Relaxed structures from a DFT study of C at the Σ5 (310)[001] symmetric tilt grain boundary in fcc Au

They can include metastable forms and reference structures, such as a clean host or a free molecule. Learned potentials proposed many of the starting structures, and made any amorphous part.

A periodic cell (Au74), relaxed in r2SCAN with the first 13 atoms held:
74
Lattice="4.1245 6.5214 0 -4.1245 6.5214 0 0 0 24.7819" pbc="T T T"
Au 1.026 4.708 0.21
Au -3.099 6.746 0.444
Au -0.873 2.308 0.667
Au -1.187 8.827 0.663
Au 1.033 7.198 1.321
Au -1.129 5.269 1.932
Au 3.186 5.262 1.931
Au -1.05 7.106 22.863
Au 3.113 7.107 22.861
Au 1.032 2.493 23.344
Au 1.032 8.75 23.654
Au -1.59 4.627 24.039
Au -0.486 11.145 24.031
Au 1.029 9.789 2.434
Au 1.029 3.197 2.59
Au -1.072 7.806 3.27
Au 3.126 7.804 3.27
Au -3.099 5.918 3.8
Au 1.023 5.861 3.891
Au -0.995 3.918 4.478
Au -1.085 10.439 4.477
Au 1.024 8.466 5.083
Au 1.02 1.977 5.25
Au -1.075 6.554 5.89
Au 3.114 6.554 5.892
Au 1.016 11.021 6.218
Au 1.019 4.606 6.558
Au -1.064 2.734 7.202
Au -1.031 9.255 7.205
Au 1.013 7.343 7.668
Au -3.112 7.609 7.987
Au -1.59 5.226 8.367
Au -0.5 11.746 8.372
Au 1.012 5.141 9.327
Au 1.014 9.633 9.554
Au -0.888 7.558 9.773
Au 2.908 7.555 9.776
Au 1.011 2.653 10.439
Au -1.15 4.58 11.049
Au -0.956 11.106 11.05
Au -3.114 6.586 11.54
Au 1.01 6.643 11.71
Au -1.069 2.045 12.38
Au -1.03 8.567 12.377
Au 1.011 4.002 12.989
Au 1.012 10.512 12.97
Au -1.071 5.946 13.615
Au 3.098 5.948 13.616
Au -3.109 7.886 14.298
Au 1.014 7.897 14.295
Au -1.04 3.337 14.95
Au -1.053 9.86 14.945
Au -3.107 5.287 15.608
Au 1.016 5.285 15.585
Au -1.046 7.234 16.245
Au 3.081 7.233 16.248
Au 1.018 2.663 16.921
Au 1.018 9.183 16.883
Au -1.053 11.14 17.549
Au -1.033 4.618 17.553
Au -3.104 6.566 18.219
Au 1.022 6.586 18.2
Au -1.054 2.008 18.878
Au -1.027 8.53 18.873
Au 1.022 3.959 19.544
Au 1.022 10.436 19.464
Au 3.021 5.908 20.149
Au -0.97 5.913 20.151
Au -3.099 7.909 20.754
Au 1.027 7.864 20.898
Au -1.068 3.277 21.558
Au -1.001 9.796 21.55
Au -3.095 5.333 21.867
Au 1.032 5.234 22.226

A periodic cell (Au73C), relaxed in r2SCAN with the first 13 atoms held:
74
Lattice="4.1245 6.5214 0 -4.1245 6.5214 0 0 0 24.7819" pbc="T T T"
Au 1.026 4.708 0.21
Au -3.099 6.746 0.444
Au -0.873 2.308 0.667
Au -1.187 8.827 0.663
Au 1.033 7.198 1.321
Au -1.129 5.269 1.932
Au 3.186 5.262 1.931
Au -1.05 7.106 22.863
Au 3.113 7.107 22.861
Au 1.032 2.493 23.344
Au 1.032 8.75 23.654
Au -1.59 4.627 24.039
Au -0.486 11.145 24.031
Au 1.042 9.782 2.437
Au 1.047 3.207 2.594
Au -1.032 7.803 3.268
Au 3.138 7.802 3.261
Au -3.075 5.866 3.853
Au 1.054 5.854 3.869
Au -1.023 3.909 4.488
Au -0.975 10.427 4.491
Au 1.072 1.953 5.185
Au 1.072 8.489 5.182
Au -0.986 6.519 5.839
Au 3.147 6.513 5.827
Au 1.072 4.565 6.454
Au 1.096 11.087 6.495
Au -0.963 2.624 7.109
Au -0.977 9.162 7.111
Au 1.104 7.145 7.762
Au -3.005 7.164 7.818
Au 3.18 5.232 8.405
Au -1.008 5.223 8.465
Au 1.066 3.239 9.11
Au 1.128 9.797 9.109
Au 3.223 7.795 9.671
Au -0.896 7.885 9.68
Au 0.978 5.797 10.411
Au -2.861 6.357 10.782
Au -1.045 10.511 10.915
Au -1.021 3.917 11.066
Au 1.347 8.236 11.585
C -0.026 11.942 12.009
Au -1.387 8.221 12.432
Au 0.994 3.932 12.94
Au 1.027 10.546 13.111
Au 2.818 6.387 13.222
Au -1 5.814 13.638
Au 0.862 7.914 14.337
Au -3.253 7.819 14.356
Au -1.085 3.261 14.907
Au -1.158 9.829 14.907
Au 0.989 5.247 15.562
Au -3.207 5.264 15.627
Au 2.977 7.201 16.208
Au -1.132 7.185 16.276
Au 0.937 2.655 16.926
Au 0.948 9.194 16.891
Au -1.129 11.129 17.534
Au -1.088 4.608 17.571
Au -3.176 6.554 18.209
Au 0.97 6.586 18.197
Au -1.108 2.008 18.874
Au -1.079 8.522 18.867
Au 0.985 3.955 19.544
Au 0.968 10.434 19.471
Au 2.99 5.904 20.146
Au -0.998 5.917 20.158
Au -3.137 7.905 20.743
Au 1.009 7.862 20.898
Au -1.021 9.788 21.547
Au -1.088 3.278 21.566
Au -3.109 5.334 21.869
Au 1.024 5.228 22.224

A periodic cell (Au74), relaxed in r2SCAN with the first 13 atoms held:
74
Lattice="4.1245 6.5214 0 -4.1245 6.5214 0 0 0 24.7819" pbc="T T T"
Au 1.026 4.708 0.21
Au -3.099 6.746 0.444
Au -0.873 2.308 0.667
Au -1.187 8.827 0.663
Au 1.033 7.198 1.321
Au -1.129 5.269 1.932
Au 3.186 5.262 1.931
Au -1.05 7.106 22.863
Au 3.113 7.107 22.861
Au 1.032 2.493 23.344
Au 1.032 8.75 23.654
Au -1.59 4.627 24.039
Au -0.486 11.145 24.031
Au 1.027 9.785 2.435
Au 1.038 3.203 2.595
Au -1.052 7.798 3.26
Au 3.118 7.795 3.259
Au 1.034 5.842 3.871
Au -3.097 5.854 3.852
Au -1.05 3.897 4.475
Au -1.013 10.421 4.509
Au 1.042 1.94 5.176
Au 1.022 8.477 5.166
Au -1.03 6.482 5.821
Au 3.091 6.508 5.826
Au 1.018 4.547 6.479
Au 1.043 11.061 6.492
Au -1.029 2.642 7.069
Au -1.035 9.118 7.149
Au -3.03 7.157 7.757
Au 0.962 7.162 7.758
Au 3.093 5.168 8.357
Au -1.037 5.208 8.504
Au 0.998 3.272 9.149
Au 1.06 9.786 9.164
Au 3.092 7.742 9.467
Au -1.032 7.833 9.83
Au -3.118 5.962 10.467
Au 1.045 5.955 10.461
Au -1.035 10.576 10.939
Au -1.04 4.311 11.249
Au 0.484 1.927 11.633
Au 1.589 8.431 11.64
Au -1.031 8.374 12.593
Au 3.103 6.33 12.838
Au 1.184 4.263 13.033
Au 0.872 10.762 13.049
Au -1.04 5.884 13.703
Au -3.19 7.822 14.317
Au 1.124 7.819 14.316
Au -1.029 3.301 14.823
Au -1.044 9.882 14.976
Au -3.118 5.285 15.647
Au 1.045 5.284 15.637
Au 3.092 7.227 16.235
Au -1.039 7.241 16.258
Au 1.008 2.659 16.895
Au 1.045 9.183 16.866
Au -1.027 4.603 17.561
Au -1.046 11.139 17.559
Au -3.097 6.568 18.219
Au 1.027 6.594 18.208
Au -1.047 2.013 18.887
Au -1.024 8.526 18.869
Au 1.031 3.955 19.534
Au 1.022 10.429 19.465
Au -0.968 5.911 20.155
Au 3.024 5.909 20.15
Au -3.096 7.906 20.753
Au 1.029 7.861 20.899
Au -1 9.795 21.548
Au -1.066 3.28 21.563
Au -3.097 5.33 21.867
Au 1.031 5.23 22.224

A periodic cell (Au74C), relaxed in r2SCAN with the first 13 atoms held:
75
Lattice="4.1245 6.5214 0 -4.1245 6.5214 0 0 0 24.7819" pbc="T T T"
Au 1.026 4.708 0.21
Au -3.099 6.746 0.444
Au -0.873 2.308 0.667
Au -1.187 8.827 0.663
Au 1.033 7.198 1.321
Au -1.129 5.269 1.932
Au 3.186 5.262 1.931
Au -1.05 7.106 22.863
Au 3.113 7.107 22.861
Au 1.032 2.493 23.344
Au 1.032 8.75 23.654
Au -1.59 4.627 24.039
Au -0.486 11.145 24.031
Au 1.029 9.786 2.402
Au 1.041 3.192 2.574
Au -1.048 7.783 3.236
Au 3.126 7.781 3.243
Au -3.094 5.836 3.839
Au 1.044 5.823 3.856
Au -1.039 3.875 4.444
Au -1.004 10.394 4.477
Au 1.055 1.919 5.135
Au 1.034 8.452 5.122
Au -1.014 6.45 5.777
Au 3.098 6.47 5.799
Au 1.035 4.497 6.451
Au 1.057 11.025 6.453
Au -1.013 2.593 7.018
Au -1.014 9.082 7.089
Au -3.021 7.122 7.673
Au 0.987 7.114 7.708
Au 3.099 5.098 8.323
Au -0.977 5.145 8.424
Au 1.14 9.717 9.097
Au 1.025 3.199 9.165
Au 3.124 7.681 9.424
Au -1.008 7.847 9.725
Au -3.001 5.938 10.303
Au 0.978 5.98 10.407
Au -0.814 10.512 10.898
Au -1.04 4.235 11.206
Au 0.458 1.75 11.636
Au 1.654 8.384 11.665
C 2.076 5.246 11.97
Au -1.029 8.297 12.513
Au 0.954 10.661 13.104
Au 0.968 4.011 13.185
Au 3.173 6.327 13.295
Au -1.083 5.884 13.767
Au -3.114 7.897 14.407
Au 1.02 7.866 14.374
Au -1.08 3.292 14.972
Au -1.039 9.852 15.005
Au -3.158 5.291 15.667
Au 1.052 5.29 15.684
Au -1.041 7.223 16.342
Au 3.079 7.233 16.253
Au 1.024 9.199 16.937
Au 1.013 2.682 16.975
Au -1.04 4.622 17.611
Au -1.049 11.15 17.6
Au 1.033 6.601 18.248
Au -3.111 6.576 18.251
Au -1.052 2.023 18.906
Au -1.031 8.538 18.914
Au 1.017 10.441 19.503
Au 1.027 3.969 19.58
Au -0.969 5.919 20.183
Au 3.025 5.92 20.175
Au -3.104 7.913 20.771
Au 1.03 7.87 20.916
Au -1.067 3.285 21.579
Au -0.999 9.799 21.569
Au -3.095 5.34 21.883
Au 1.036 5.236 22.241

A slab (Au74C), relaxed in r2SCAN with the first 13 atoms held:
75
Lattice="4.1245 6.5214 0 -4.1245 6.5214 0 0 0 36.54" pbc="T T F"
Au -1.081 7.122 14.094
Au 3.123 7.103 14.099
Au 1.027 2.547 14.554
Au 1.032 8.751 14.861
Au -1.549 4.609 15.233
Au -0.486 11.129 15.25
Au 1.041 4.746 16.232
Au -3.088 6.739 16.375
Au -0.86 2.296 16.656
Au -1.196 8.816 16.657
Au 1.034 7.236 17.334
Au -1.137 5.313 17.918
Au 3.206 5.315 17.925
Au -1.025 9.872 6.516
Au -3.125 5.253 7.004
Au 1.083 5.255 6.984
Au -1.019 7.155 7.408
Au 3.107 7.121 7.488
Au 0.932 2.514 7.981
Au 1.16 9.04 7.958
Au -1.008 4.514 8.659
Au -1.042 11.136 8.948
Au -3.022 6.591 9.479
Au 0.983 6.623 9.468
Au -1.024 2.012 10.055
Au -1.018 8.558 10.118
Au 1.075 10.42 10.666
Au 1.004 3.958 10.757
Au -0.974 5.9 11.367
Au 3.015 5.929 11.409
Au -3.105 7.906 11.98
Au 1.027 7.862 12.123
Au -1.063 3.267 12.742
Au -1.004 9.806 12.768
Au -3.093 5.319 13.091
Au 1.008 5.262 13.467
Au 1.032 9.822 18.421
Au 1.039 3.22 18.586
Au -1.045 7.825 19.272
Au 3.114 7.83 19.273
Au -3.088 5.883 19.862
Au 1.033 5.862 19.871
Au -1.046 3.922 20.471
Au -1.01 10.448 20.484
Au 1.037 1.967 21.184
Au 1.031 8.504 21.181
Au -1.025 6.522 21.841
Au 3.092 6.521 21.832
Au 1.022 4.575 22.465
Au 1.046 11.095 22.48
Au -1.026 2.627 23.111
Au -1.031 9.149 23.115
Au -3.084 7.197 23.793
Au 1.025 7.195 23.796
Au -1.029 5.233 24.444
Au 3.095 5.211 24.403
Au 1.023 3.291 25.079
Au 1.044 9.808 25.089
Au 3.095 7.805 25.702
Au -1.029 7.792 25.781
Au -3.089 5.905 26.418
Au 1.03 5.902 26.419
Au -1.03 10.444 26.994
Au -1.03 4.082 27.079
Au 0.977 1.944 27.575
Au 1.087 8.461 27.58
Au 3.094 6.423 28.5
Au 1.162 4.412 28.973
Au 0.902 10.934 28.973
Au -1.029 9.022 29.507
Au -1.031 2.539 29.608
Au -3.069 7.175 30.095
Au 1.01 7.173 30.101
Au -1.03 5.248 30.253
C -1.031 7.261 30.613

A slab (Au74C), relaxed in r2SCAN with the first 13 atoms held:
75
Lattice="4.1245 6.5214 0 -4.1245 6.5214 0 0 0 36.54" pbc="T T F"
Au -1.081 7.122 14.094
Au 3.123 7.103 14.099
Au 1.027 2.547 14.554
Au 1.032 8.751 14.861
Au -1.549 4.609 15.233
Au -0.486 11.129 15.25
Au 1.041 4.746 16.232
Au -3.088 6.739 16.375
Au -0.86 2.296 16.656
Au -1.196 8.816 16.657
Au 1.034 7.236 17.334
Au -1.137 5.313 17.918
Au 3.206 5.315 17.925
Au -1.029 9.86 6.513
Au -3.13 5.247 7.005
Au 1.081 5.247 6.984
Au -1.022 7.147 7.403
Au 3.103 7.117 7.491
Au 0.928 2.509 7.982
Au 1.157 9.036 7.96
Au -1.012 4.511 8.661
Au -1.044 11.128 8.946
Au -3.024 6.586 9.479
Au 0.978 6.618 9.467
Au -1.028 2.011 10.057
Au -1.021 8.552 10.116
Au 1.071 10.418 10.669
Au 1.001 3.957 10.756
Au -0.976 5.898 11.37
Au 3.012 5.927 11.405
Au -3.108 7.906 11.979
Au 1.025 7.862 12.122
Au -1.064 3.266 12.745
Au -1.006 9.805 12.765
Au -3.095 5.32 13.091
Au 1.007 5.263 13.467
Au 1.035 9.821 18.426
Au 1.034 3.224 18.587
Au -1.048 7.828 19.273
Au 3.114 7.833 19.271
Au -3.088 5.89 19.857
Au 1.032 5.869 19.868
Au -1.045 3.932 20.483
Au -1.01 10.457 20.48
Au 1.039 1.975 21.18
Au 1.03 8.513 21.176
Au 3.093 6.531 21.832
Au -1.023 6.534 21.85
Au 1.025 4.59 22.465
Au 1.045 11.109 22.48
Au -1.025 2.641 23.105
Au -1.031 9.164 23.106
Au -3.092 7.204 23.784
Au 1.038 7.204 23.788
Au 3.098 5.233 24.415
Au -1.027 5.228 24.465
Au 1.021 3.302 25.074
Au 1.05 9.82 25.083
Au 3.098 7.874 25.697
Au -1.028 7.822 25.75
Au -3.028 5.915 26.394
Au 0.972 5.912 26.396
Au -1.029 10.383 26.961
Au -1.028 4.093 27.204
Au 0.955 2.006 27.622
Au 1.114 8.524 27.626
Au 3.097 6.446 28.162
Au 1.309 4.488 29.082
Au 0.762 11.01 29.081
Au -1.027 6.004 29.459
Au -1.027 8.785 29.483
Au -1.027 3.249 29.978
Au -3.328 7.253 30.205
Au 1.274 7.253 30.208
C 3.098 7.904 30.669

A slab (Au74C), relaxed in r2SCAN with the first 13 atoms held:
75
Lattice="4.1245 6.5214 0 -4.1245 6.5214 0 0 0 36.54" pbc="T T F"
Au -1.081 7.122 14.094
Au 3.123 7.103 14.099
Au 1.027 2.547 14.554
Au 1.032 8.751 14.861
Au -1.549 4.609 15.233
Au -0.486 11.129 15.25
Au 1.041 4.746 16.232
Au -3.088 6.739 16.375
Au -0.86 2.296 16.656
Au -1.196 8.816 16.657
Au 1.034 7.236 17.334
Au -1.137 5.313 17.918
Au 3.206 5.315 17.925
C 3.155 5.432 6.272
Au -0.983 9.864 6.486
Au 1.123 5.384 6.849
Au -3.076 5.368 6.854
Au -0.982 7.197 7.338
Au 3.152 7.268 7.374
Au 1.132 9.063 8.03
Au 1.04 2.541 8.062
Au -0.973 4.518 8.402
Au -1.018 11.117 9.048
Au -3.011 6.526 9.465
Au 1.002 6.567 9.458
Au -0.994 2.007 9.968
Au -0.995 8.519 10.132
Au 1.15 10.418 10.668
Au 0.972 3.959 10.763
Au -0.972 5.895 11.367
Au 2.996 5.95 11.454
Au -3.115 7.909 11.951
Au 1.023 7.88 12.105
Au -1.06 3.25 12.745
Au -1.005 9.8 12.777
Au -3.093 5.317 13.083
Au 0.997 5.259 13.461
Au 1.034 9.823 18.419
Au 1.034 3.223 18.588
Au -1.046 7.831 19.273
Au 3.113 7.833 19.273
Au -3.089 5.887 19.86
Au 1.032 5.87 19.873
Au -1.046 3.934 20.483
Au -1.012 10.462 20.487
Au 1.037 1.98 21.178
Au 1.03 8.519 21.176
Au -1.027 6.534 21.85
Au 3.093 6.536 21.838
Au 1.02 4.597 22.474
Au 1.047 11.115 22.489
Au -1.027 2.65 23.107
Au -1.032 9.168 23.11
Au -3.085 7.217 23.78
Au 1.028 7.217 23.784
Au 3.097 5.225 24.413
Au -1.03 5.255 24.484
Au 1.014 3.306 25.08
Au 1.054 9.825 25.092
Au 3.095 7.86 25.696
Au -1.028 7.826 25.791
Au -3.086 5.927 26.403
Au 1.027 5.923 26.404
Au -1.031 10.42 27.003
Au -1.029 4.192 27.163
Au 0.964 2.02 27.59
Au 1.101 8.538 27.596
Au 3.094 6.428 28.273
Au 1.269 4.405 29.145
Au 0.797 10.929 29.141
Au -1.028 8.743 29.484
Au -1.03 2.742 29.607
Au -1.028 5.72 29.773
Au -3.26 7.22 30.052
Au 1.203 7.219 30.059

A slab (Au74C), relaxed in r2SCAN with the first 13 atoms held:
75
Lattice="4.1245 6.5214 0 -4.1245 6.5214 0 0 0 36.54" pbc="T T F"
Au -1.081 7.122 14.094
Au 3.123 7.103 14.099
Au 1.027 2.547 14.554
Au 1.032 8.751 14.861
Au -1.549 4.609 15.233
Au -0.486 11.129 15.25
Au 1.041 4.746 16.232
Au -3.088 6.739 16.375
Au -0.86 2.296 16.656
Au -1.196 8.816 16.657
Au 1.034 7.236 17.334
Au -1.137 5.313 17.918
Au 3.206 5.315 17.925
Au -1.033 9.875 6.509
Au -3.133 5.258 7.006
Au 1.076 5.261 6.982
Au -1.026 7.159 7.407
Au 3.1 7.128 7.492
Au 0.927 2.52 7.984
Au 1.149 9.046 7.962
Au -1.015 4.519 8.66
Au -1.05 11.134 8.944
Au -3.029 6.595 9.479
Au 0.977 6.625 9.469
Au -1.032 2.018 10.056
Au -1.023 8.559 10.118
Au 1.068 10.426 10.666
Au 1 3.963 10.758
Au -0.978 5.903 11.369
Au 3.012 5.931 11.403
Au -3.111 7.909 11.98
Au 1.025 7.865 12.123
Au -1.065 3.271 12.744
Au -1.006 9.806 12.766
Au -3.095 5.32 13.09
Au 1.009 5.263 13.466
Au 1.037 9.821 18.426
Au 1.038 3.227 18.588
Au -1.043 7.833 19.268
Au 3.121 7.834 19.272
Au -3.085 5.891 19.859
Au 1.039 5.872 19.873
Au -1.039 3.936 20.477
Au -1.004 10.459 20.484
Au 1.046 1.978 21.183
Au 1.04 8.513 21.178
Au -1.019 6.543 21.836
Au 3.099 6.527 21.837
Au 1.03 4.588 22.468
Au 1.053 11.104 22.481
Au -1.018 2.638 23.105
Au -1.02 9.164 23.108
Au -3.086 7.201 23.782
Au 1.054 7.199 23.802
Au -1.019 5.25 24.43
Au 3.115 5.232 24.423
Au 1.044 3.302 25.071
Au 1.063 9.804 25.089
Au -1 7.841 25.75
Au 3.141 7.833 25.734
Au -3.033 5.931 26.422
Au 0.959 5.968 26.448
Au -0.988 10.413 26.999
Au -1.022 4.03 27.063
Au 1.021 1.943 27.612
Au 1.194 8.493 27.661
C 2.035 5.303 28.077
Au 3.274 6.662 28.888
Au 0.904 11.037 28.951
Au 0.845 4.288 29.354
Au -0.962 8.897 29.427
Au -1.332 2.893 30.046
Au -1.287 5.983 30.08
Au 1.031 7.314 30.295
Au -3.223 7.91 30.474

A slab (Au73C), relaxed in r2SCAN with the first 13 atoms held:
74
Lattice="4.1245 6.5214 0 -4.1245 6.5214 0 0 0 36.54" pbc="T T F"
Au -1.081 7.122 14.094
Au 3.123 7.103 14.099
Au 1.027 2.547 14.554
Au 1.032 8.751 14.861
Au -1.549 4.609 15.233
Au -0.486 11.129 15.25
Au 1.041 4.746 16.232
Au -3.088 6.739 16.375
Au -0.86 2.296 16.656
Au -1.196 8.816 16.657
Au 1.034 7.236 17.334
Au -1.137 5.313 17.918
Au 3.206 5.315 17.925
Au -1.028 9.864 6.514
Au -3.129 5.249 7.005
Au 1.083 5.251 6.984
Au -1.021 7.149 7.41
Au 3.104 7.12 7.492
Au 0.931 2.511 7.986
Au 1.156 9.037 7.963
Au -1.011 4.51 8.657
Au -1.044 11.129 8.947
Au -3.024 6.587 9.479
Au 0.981 6.618 9.468
Au -1.026 2.012 10.058
Au -1.02 8.554 10.119
Au 1.073 10.418 10.667
Au 1.003 3.957 10.759
Au -0.975 5.898 11.367
Au 3.013 5.927 11.407
Au -3.107 7.904 11.981
Au 1.027 7.86 12.121
Au -1.064 3.266 12.745
Au -1.003 9.803 12.768
Au -3.093 5.317 13.09
Au 1.007 5.261 13.467
Au 1.032 9.821 18.432
Au 1.039 3.228 18.588
Au -1.048 7.829 19.265
Au 3.116 7.834 19.268
Au -3.088 5.891 19.86
Au 1.035 5.871 19.872
Au -1.044 3.936 20.47
Au -1.011 10.461 20.487
Au 1.041 1.977 21.176
Au 1.03 8.513 21.169
Au -1.024 6.533 21.842
Au 3.096 6.526 21.836
Au 1.031 4.585 22.477
Au 1.04 11.103 22.491
Au -1.024 2.636 23.095
Au -1.029 9.172 23.102
Au -3.098 7.225 23.771
Au 1.047 7.226 23.772
Au -1.025 5.2 24.397
Au 3.098 5.229 24.444
Au 1.094 3.295 25.128
Au 0.976 9.816 25.138
Au 3.099 7.798 25.723
Au -1.025 7.863 25.723
Au -2.976 5.908 26.362
Au 0.927 5.903 26.362
Au -1.024 3.94 26.999
Au -1.023 10.921 27.217
Au 1.051 1.897 27.571
Au 1.024 8.413 27.573
C 3.102 4.951 29.267
Au -3.565 6.408 29.414
Au 1.517 6.404 29.41
Au -1.025 7.804 29.435
Au -1.023 2.268 29.481
Au -1.023 5.074 29.565
Au 1.455 3.63 29.66
Au 0.625 10.155 29.655

A slab (Au73), relaxed in r2SCAN with the first 13 atoms held:
73
Lattice="4.1245 6.5214 0 -4.1245 6.5214 0 0 0 36.54" pbc="T T F"
Au -1.081 7.122 14.094
Au 3.123 7.103 14.099
Au 1.027 2.547 14.554
Au 1.032 8.751 14.861
Au -1.549 4.609 15.233
Au -0.486 11.129 15.25
Au 1.041 4.746 16.232
Au -3.088 6.739 16.375
Au -0.86 2.296 16.656
Au -1.196 8.816 16.657
Au 1.034 7.236 17.334
Au -1.137 5.313 17.918
Au 3.206 5.315 17.925
Au -1.029 9.871 6.516
Au -3.129 5.253 7.005
Au 1.08 5.254 6.984
Au -1.022 7.156 7.409
Au 3.102 7.121 7.487
Au 0.925 2.515 7.978
Au 1.158 9.042 7.958
Au -1.012 4.515 8.66
Au -1.045 11.135 8.948
Au -3.025 6.593 9.478
Au 0.979 6.623 9.467
Au -1.027 2.014 10.055
Au -1.021 8.558 10.116
Au 1.071 10.421 10.668
Au 1.002 3.96 10.757
Au -0.977 5.901 11.367
Au 3.013 5.931 11.407
Au -3.108 7.908 11.979
Au 1.025 7.861 12.122
Au -1.065 3.267 12.743
Au -1.005 9.806 12.766
Au -3.094 5.321 13.092
Au 1.007 5.262 13.468
Au 1.033 9.824 18.417
Au 1.037 3.223 18.588
Au -1.044 7.831 19.275
Au 3.113 7.832 19.274
Au -3.089 5.894 19.859
Au 1.034 5.872 19.871
Au -1.046 3.936 20.47
Au -1.009 10.456 20.481
Au 1.037 1.973 21.184
Au 1.032 8.511 21.182
Au -1.025 6.534 21.848
Au 3.094 6.539 21.848
Au 1.035 4.598 22.455
Au 1.033 11.116 22.47
Au -1.025 2.654 23.087
Au -1.031 9.167 23.11
Au -3.084 7.211 23.806
Au 1.028 7.208 23.808
Au 3.099 5.243 24.43
Au -1.03 5.253 24.439
Au 1.026 3.317 25.048
Au 1.042 9.833 25.058
Au 3.096 7.818 25.705
Au -1.029 7.783 25.761
Au -3.131 5.914 26.483
Au 1.074 5.91 26.479
Au -1.028 4.119 27.024
Au -1.029 10.506 26.992
Au 0.98 1.996 27.507
Au 1.086 8.511 27.512
Au 1.303 4.273 29.096
Au 0.761 10.79 29.098
Au -1.031 8.519 29.311
Au -1.031 5.762 29.421
Au -1.029 2.723 29.482
Au -3.7 6.888 29.611
Au 1.638 6.89 29.62

A slab (Au74), relaxed in r2SCAN with the first 13 atoms held:
74
Lattice="4.1245 6.5214 0 -4.1245 6.5214 0 0 0 36.54" pbc="T T F"
Au -1.081 7.122 14.094
Au 3.123 7.103 14.099
Au 1.027 2.547 14.554
Au 1.032 8.751 14.861
Au -1.549 4.609 15.233
Au -0.486 11.129 15.25
Au 1.041 4.746 16.232
Au -3.088 6.739 16.375
Au -0.86 2.296 16.656
Au -1.196 8.816 16.657
Au 1.034 7.236 17.334
Au -1.137 5.313 17.918
Au 3.206 5.315 17.925
Au -1.026 9.865 6.508
Au -3.127 5.25 7.006
Au 1.084 5.252 6.986
Au -1.019 7.151 7.407
Au 3.106 7.12 7.492
Au 0.934 2.513 7.985
Au 1.157 9.038 7.96
Au -1.01 4.512 8.66
Au -1.042 11.126 8.945
Au -3.023 6.589 9.479
Au 0.981 6.62 9.467
Au -1.026 2.012 10.054
Au -1.019 8.554 10.119
Au 1.073 10.419 10.67
Au 1.004 3.959 10.758
Au -0.976 5.9 11.367
Au 3.015 5.929 11.403
Au -3.108 7.906 11.981
Au 1.027 7.86 12.123
Au -1.063 3.266 12.742
Au -1.004 9.805 12.767
Au -3.094 5.319 13.09
Au 1.008 5.262 13.465
Au 1.04 9.825 18.424
Au 1.032 3.23 18.585
Au -1.043 7.828 19.274
Au 3.112 7.832 19.268
Au -3.081 5.888 19.865
Au 1.03 5.868 19.875
Au -1.044 3.939 20.498
Au -1.003 10.461 20.469
Au 1.027 1.982 21.159
Au 1.045 8.512 21.174
Au 3.092 6.512 21.824
Au -1.017 6.533 21.86
Au 1.028 4.602 22.487
Au 1.053 11.082 22.521
Au -1.026 9.218 23.047
Au -1.022 2.65 23.139
Au -3.135 7.194 23.71
Au 1.089 7.242 23.777
Au -1.03 5.181 24.464
Au 3.134 5.255 24.467
Au 1.08 3.384 25.118
Au 1.049 9.789 25.331
Au -1.092 7.829 25.466
Au 3.175 7.887 25.756
Au -2.978 5.888 26.433
Au 0.986 6.139 26.436
Au -0.856 4.06 27.146
Au -1.126 10.943 27.151
Au -2.807 8.502 27.535
Au 0.148 8.549 27.734
Au 2.739 8.114 28.519
Au -3.643 6.266 29.198
Au 0.927 6.177 29.301
Au -1.424 4.89 29.795
Au 0.504 3.019 29.942
Au -1.389 7.772 29.948
Au -1.271 10.829 29.911
Au 0.957 9.353 30.215

A slab (Au73C), relaxed in r2SCAN with the first 13 atoms held:
74
Lattice="4.1245 6.5214 0 -4.1245 6.5214 0 0 0 36.54" pbc="T T F"
Au -1.081 7.122 14.094
Au 3.123 7.103 14.099
Au 1.027 2.547 14.554
Au 1.032 8.751 14.861
Au -1.549 4.609 15.233
Au -0.486 11.129 15.25
Au 1.041 4.746 16.232
Au -3.088 6.739 16.375
Au -0.86 2.296 16.656
Au -1.196 8.816 16.657
Au 1.034 7.236 17.334
Au -1.137 5.313 17.918
Au 3.206 5.315 17.925
Au -1.031 9.861 6.51
Au -3.129 5.245 7.005
Au 1.082 5.247 6.986
Au -1.022 7.147 7.409
Au 3.105 7.117 7.494
Au 0.932 2.51 7.989
Au 1.155 9.036 7.957
Au -1.012 4.509 8.662
Au -1.043 11.125 8.945
Au -3.025 6.585 9.48
Au 0.98 6.619 9.468
Au -1.027 2.01 10.057
Au -1.02 8.552 10.117
Au 1.071 10.417 10.67
Au 1.003 3.958 10.758
Au -0.976 5.898 11.368
Au 3.014 5.926 11.405
Au -3.108 7.906 11.98
Au 1.026 7.859 12.123
Au -1.064 3.265 12.744
Au -1.004 9.803 12.767
Au -3.094 5.319 13.091
Au 1.008 5.26 13.466
Au 1.034 9.821 18.427
Au 1.035 3.222 18.591
Au -1.045 7.831 19.271
Au 3.114 7.833 19.27
Au -3.088 5.894 19.85
Au 1.034 5.863 19.865
Au -1.048 3.932 20.484
Au -1.008 10.451 20.487
Au 1.034 1.978 21.188
Au 1.035 8.506 21.178
Au -1.024 6.527 21.835
Au 3.092 6.529 21.834
Au 1.035 4.581 22.462
Au 1.034 11.102 22.477
Au -1.04 2.628 23.117
Au -1.016 9.149 23.117
Au -3.09 7.187 23.778
Au 1.034 7.186 23.796
Au -1.034 5.239 24.43
Au 3.102 5.24 24.431
Au 1.034 3.282 25.031
Au 1.033 9.789 25.114
Au -1.007 7.838 25.749
Au 3.074 7.84 25.75
Au -3.092 5.915 26.427
Au 1.034 5.86 26.411
Au -1.088 3.967 27.01
Au -0.969 10.488 27.012
Au 1.033 2.023 27.537
Au 1.031 8.341 27.791
Au -0.946 6.432 28.485
Au 3.008 6.435 28.486
Au 1.033 4.452 29.024
Au -3.095 4.905 29.365
Au -1.073 2.695 29.679
Au -0.99 9.208 29.682
C 1.03 9.427 29.655
Au -3.097 7.557 30.068
